{"formula": "RP-phase Sr5Ti4O13 with 2 Ca_Sr per 2 f.u.", "case": "lowest arrangement found, stress-free, space group Cc, the ideal Ruddlesden-Popper cell's axes a ≤ b", "xc": "PBEsol on r2SCAN+rVV10 geometries", "remark": "not checked against measurements", "average BEC of Sr along a [e]": 2.50, "bb component of the Born effective charge tensor averaged over Sr sites [e]": 2.50, "mean Z*cc(Sr) [e]": 2.51, "average BEC of Ca along a [e]": 2.33, "bb component of the Born effective charge tensor averaged over Ca sites [e]": 2.33, "mean Z*cc(Ca) [e]": 3.16}